4H-silicon carbide (space group P6_3mc), P–O defect pair (P_Si–O_C), 4H polytype, charge state +2, point group Cs
functional: HSE06 at r2SCAN's lattice
mean P–C distance (defect P to 3 C neighbours): 1.787 angstrom
mean O–Si distance (defect O to 3 Si neighbours): 1.843 angstrom